Compound	Case	Theory	Remark	²⁷Al isotropic hyperfine coupling constant [MHz]	b(²⁷Al) = (A∥ − A_iso)/2 [MHz]
AlN (aluminum nitride)	B_Al–O_N complex, charge 0, spin 1/2, about Cs symmetry, nucleus: Al with 4 N at 1.88 to 1.93 Å and 1 B at 2.46 Å, 2.46 Å from the atom with the most spin, mean of 2 alike	PBEsol on HSE06 geometries	the isotropic part lacks core polarization	-1.74	5.64
alpha-alumina	Ge_Al–Hf_Al complex, charge +1, spin 1/2, about C3 symmetry, nucleus: Al with 6 O at 1.83 to 1.98 Å, 3.4 Å from the atom with the most spin, mean of 3 alike	DFT-HSE06	this charge is never the stable one; the isotropic part lacks core polarization	4.95	0.70